Calculated properties

We ran PBE+D3(BJ) on a sheet of NbSnS2Se2 (space group P2/m) (2 layers) (remark: doubtful: the cells may differ in a second way, such as a distortion that only some of them made, so their differences needn't come from the stated change) and found that its density of states N(E) averaged over approximately EF ± 0.2 eV is 0.417 states/eV per atom.

We ran rev-vdW-DF2 on Al2AsP (space group P-4m2) and found that its atomic volume is 22.1 Å³/atom.

We ran rev-vdW-DF2 on a free-standing 2D crystal of Sb2SeTe2 (space group R3m, rhombohedral) (2 ML) and found that its conduction-band effective mass is 0.10 m_e.

When the (111) surface of AgSn2 (space group Fm-3m) (3.9 Å film) is calculated with DFT (PBE) (remark: doubtful), the density of states N(E) averaged over approximately EF ± 0.2 eV is 0.568 states/eV per atom.

When a (0001)-oriented LiMg2 surface (space group P6_3/mmc, hexagonal) (film thickness 22.7 Å) is calculated with PBE+D3(BJ), the density of states N(E) averaged over approximately EF ± 0.2 eV is 0.438 states/eV per atom.

When corundum-type In2S3 is calculated with PBEsol+D3(BJ) (remark: doubtful), the theoretical largest energy gap near the Fermi level is 0.523 eV and the theoretical gap between the highest occupied and lowest unoccupied levels is 0.523 eV. In experiments on In2S3 (I41/amd), the band gap is 2.1 eV.

We ran DFT (PBEsol) on a substitutional mercury impurity at the lithium site (Hg_{Li}) in LiH (space group Fm-3m, cubic) (1 out of 27) (remark: doubtful) and found that its cell spin magnetic moment is 0.926 Bohr magnetons.

We ran PBE+D3(BJ) on a substitutional chlorine impurity at the sulfur site (Cl_{S}) (next to 3 W) in WMoS4 (space group P-6m2, hexagonal) (1 out of 16) and found that its cell parameter a is 3.145 angstrom, its lattice parameter c is 12.10 angstrom, its avg. dopant–NN distance (3 neighbors) is 2.509 angstrom and its atomic volume change ΔΩ/Ω0 is -0.373 %.